DFT results

crystal, case, theory, remark, "initial-state contribution to ΔEB(C 1s), referred to the vacuum level by adding the adsorbate-free slab's work function, relative to the C site with one N and 3 H neighbors in Hf[N(CH3)2]4(g) [eV]"
"TiN(111), with a full layer of O in the places of the next N, and H on one O in three", "C atom (in C6H18HfN3; bonded to 3 H and N; one of 6 alike) of the adsorbed product of the step O-H* + Hf(NMe2)4 → O-Hf(NMe2)3* + HNMe2, coverage 1.08 per nm²", r2SCAN ΔSCF on r2SCAN+rVV10 geometries, not checked against measurements; an idealized termination; the product may have lower forms, 0.07